Calculated properties

amorphous oxide of In and Zn in the atomic ratio 1:2, Zn atom (bonded to 5 O at 1.97 to 2.20 Å), defect-free quenched configuration #6; LAK on r2SCAN geometries (remark: such values missed their lab check; a learned potential made the glass); zinc-67 quadrupolar coupling C_Q: 11.7 MHz
amorphous Ga-Zn oxide (Ga:Zn = 1:1), Zn atom (neighbours O at 1.92, 1.95, 2.02 and 2.11 Å; nearest metal Ga at 2.83 Å; 3.29 Å from the defect) at an O vacancy (charge +2; the missing O was bonded to 3 Ga; nearest metals Ga at 1.8 Å, Ga at 1.8 Å, Ga at 2.3 Å, Zn at 3.3 Å and Zn at 3.4 Å); HSE06 on r2SCAN geometries (remark: such values missed their lab check; a learned potential made the glass; includes a lasting rearrangement of the glass); zinc-67 quadrupolar coupling C_Q: -21.6 MHz; asymmetry parameter of the nuclear quadrupole interaction: 0.59